DFT results

[r2SCAN+rVV10] Zr2BiN (No. 194): density = 9.32 g/cm³, energy above competing phases = 130 meV/atom, cohesive energy = 5.94 eV/atom, states at Fermi level = 0.40 per eV per atom
[r2SCAN, for the best-conducting or the mean polarisation] Li2RhCu (No. 47), wavelength: 633, thickness: 10: energy of the lowest plasmon for the best-conducting or the mean polarisation = 7.55 eV